DFT results

Q: What does rev-vdW-DF2 give for the band of the Mo-Cl stretch of Cl bonded to Mo (one mode per cell) at the reacting site after the step O-MoCl3(OH)* + H2O → O-MoCl2(OH)2* + HCl (earlier: MoCl5 binds at O-H and loses Cl as HCl, then H2O replaces the grafted group's Cl with OH, releasing HCl) on SiO2(101) (α-cristobalite, 4.9 single silanols/nm²) (1.6 nm² supercell) (remark: not checked against measurements; the product may have lower forms)?
A: The infrared intensity (per cell, field normal to the surface) is 23 km/mol.